{"formula": "Mn in place of one Ru atom in the top plane of the Ru(10-11) surface", "xc": "rev-vdW-DF2", "height of Mn relative to the top atomic plane of the clean surface [Å]": 0.08, "distance of Mn from the ideal lattice position [Å]": 0.11, "shortest Mn–Ru distance [Å]": 2.64, "Mn Bader charge [e]": 0.52, "magnetic moment change of the slab [μB]": 2.8, "maximum displacement of the host atoms [Å]": 0.03}